Calculated properties

formula & functional & remark & result \\
\hline
Fm-3m SrTe(100) on I-42d CuGaSe2(110) & r2SCAN+rVV10 with HSE06 band edges & - & VBO (film − the substrate) -0.202 eV; CBO (film − the substrate) 0.632 eV \\
cubic TaIr₃(110) on rhombohedral B₆P(011̄2) & r2SCAN+rVV10 & this method failed a lab check: work of separation & work of interfacial separation 4.17 J/m² \\